With r²SCAN+rVV10, we obtain for BaSiO3 (001) covered by ScS (100) (remark: this method failed a lab check: work of separation) a work of separation of 0.621 J/m².
Calculations on KCl (100) covered by PtS (101) with r²SCAN+rVV10 yield a work of separation of 0.439 J/m², a shortest distance across of 2.44 Å and an interface dipole of 1.82 eV.
With r²SCAN+rVV10, we obtain for bcc W (110) covered by ZrNi3 (0001) a work of separation of 4.80 J/m², a shortest distance across of 2.42 Å and a contact potential of -0.295 eV.
Calculations on InSe (0001) (P-6m2) covered by CuAl (001) with r²SCAN+rVV10 (remark: this method failed a lab check: work of separation) yield a work of separation of 0.715 J/m².
With r²SCAN+rVV10, we obtain for Fm-3m MgO(100) on F-43m HfPdSn(100) a work of separation of 0.658 J/m², a shortest distance across of 2.28 Å and an interface dipole of -1.04 eV.
With r²SCAN+rVV10, we obtain for ilmenite-type CaSnO3 (0001) covered by MgB2 (0001) (remark: this method failed a lab check: work of separation) a work of separation of 1.58 J/m².
Calculations on P-4m2 AlGaAs2(100) [zincblende (110)] on Fm-3m LuN(100) with r²SCAN+rVV10 yield a work of separation of 0.825 J/m², a shortest distance across of 1.95 Å and an interface dipole of 2.11 eV.
With r²SCAN+rVV10, we obtain for Bi2O2Se (112) covered by BaMoO4 (101) a work of separation of 0.688 J/m², a shortest distance across of 2.53 Å and an interface dipole of -1.52 eV.
Calculations on rhombohedral GeTe (11-20) covered by MgSiAs2 (001) with r²SCAN+rVV10 yield a work of separation of 0.848 J/m², a shortest distance across of 2.41 Å and an interface dipole of 0.226 eV.
With r²SCAN+rVV10, we obtain for I41/amd Mo2N(001) on P-4m2 InGaAs2(001) [zincblende (100)] (remark: this method failed a lab check: work of separation) a work of separation of 1.90 J/m².
With r²SCAN+rVV10, we obtain for Ca4As2O (001) covered by Pt (100) (remark: this method failed a lab check: work of separation) a work of separation of 2.34 J/m².
Calculations on Pm-3m SrMg(110) on Fd-3m La2Hf2O7(110) with r²SCAN+rVV10 (remark: this method failed a lab check: work of separation) yield a work of separation of 0.976 J/m².
With r²SCAN+rVV10, we obtain for CuGaSe2 (101) covered by cubic SrZrO3 (110) a work of separation of 0.619 J/m², a shortest distance across of 1.84 Å and an interface dipole of -0.697 eV.
Calculations on PtSi (011) covered by MoC (10-10), lattice match 2 with r²SCAN+rVV10 yield a work of separation of 2.61 J/m², a shortest distance across of 1.85 Å and a contact potential of 0.587 eV.
Calculations on Cs2S (001) covered by Nb (110) with r²SCAN+rVV10 (remark: this method failed a lab check: work of separation) yield a work of separation of 1.05 J/m².
Calculations on the Si-ended La2SiO5 (010) (X1 oxyorthosilicate structure)–TiN (001) interface with r²SCAN+rVV10 (remark: this method failed a lab check: a work of adhesion's change between two substrates) yield a work of separation of 1.09 J/m², a work of adhesion (at most twice the metal's surface energy) of 1.09 J/m² and a contact angle of 113 degrees.
With r²SCAN+rVV10, we obtain for AlAs (110) covered by V3Sb (110) (remark: this method failed a lab check: work of separation) a work of separation of 3.47 J/m².
With r²SCAN+rVV10, we obtain for I4/mmm Sr4P2O(001) on Aea2 Si2CN4(100) a work of separation of 1.29 J/m², a shortest distance across of 2.27 Å and an interface dipole of -1.63 eV.
Calculations on CsPbCl3 (100) covered by CaZrO3 (010) with r²SCAN+rVV10 yield a work of separation of 1.07 J/m², a shortest distance across of 2.39 Å and an interface dipole of -0.521 eV.
With r²SCAN+rVV10, we obtain for P63/mmc CaIn2P2(0001) on R-3c Al2O3(0001) a work of separation of 0.814 J/m², a shortest distance across of 2.24 Å and an interface dipole of -0.188 eV.
Calculations on Pnma SnSe(100) on P63/mmc MoTe2(0001) with r²SCAN+rVV10 yield a work of separation of 0.391 J/m², a shortest distance across of 3.63 Å and an interface dipole of -0.00509 eV.
With r²SCAN+rVV10, we obtain for I4/mcm TlInSe2(100) on I4/mmm Ba2ZnN2(110) a work of separation of 0.520 J/m², a shortest distance across of 2.46 Å and an interface dipole of 1.61 eV.
Calculations on WC (10-10) covered by Nb6C5 (11-1) with r²SCAN+rVV10 yield a work of separation of 3.64 J/m², a shortest distance across of 1.41 Å and a contact potential of -1.11 eV.
With r²SCAN+rVV10, we obtain for MoSe2 (0001) covered by Ti3Al (0001) (remark: this method failed a lab check: work of separation) a work of separation of 1.53 J/m².